TM predicts that NaO5PZr in #15 (remark: doubtful: it includes the strain energy of another functional's geometry) has an E_form of -2.77 eV/atom.